Simulation summary

DFT-PBEsol gives Ta incorporated on the Sc sublattice (TaSc) (8-fold site) in YSc4Ir5 [No. 123] (1 in 16) a theoretical E_gap (HOMO-LUMO) of 0.000 eV.
sX-LDA predicts that neutral As on the P site (AsP) (site 1 of 3) in In7NP3As3 [No. 44] (28-atom cell) has a theoretical E_gap (HOMO-LUMO) of 0.131 eV.
DSH gives As substituting for S in Rb3TaS2Se2 [Fmm2] (12.5% As) a theoretical E_gap (HOMO-LUMO) of 2.067 eV, a total magnetic moment per cell of 1 μB and a largest atomic spin magnetic moment of 0.397 μB.
HSE06+D3(BJ) gives a neutral vacant Sn site (VSn) (next to 2 S and 4 Se) in Sn3PtS4Se4 [No. 6] (24-atom cell) a theoretical E_gap (HOMO-LUMO) of 0.046 eV.